Simulation summary

W(cyclo[CCHCHCHCHCH])(C6H6) adsorbed on Si-terminated tetragonal WSi2(112) by rev-vdW-DF2 → shortest interfacial W–Si bond, adsorbate W to surface Si 2.49 Å, minimum W-W bond length between adsorbate and surface 3.16 Å, shortest interfacial C–Si bond, adsorbate C to surface Si 2.08 Å, longest intra-adsorbate C-C bond length 1.48 Å, d_max(W-C) within the adsorbate 2.57 Å
WCl5/NiSi(010) adsorption system, bare substrate, Pnma axes with b < a and b < c, coverage 0.89 per nm², intact by rev-vdW-DF2 (remark: may include a relaxation of the slab itself; the thin slab distorts; the surface is metastable, as it has a lower form; at best metastable, as a reacted form is lower in r2SCAN+rVV10) → closest bonding distance of adsorbate W to surface Si 2.53 Å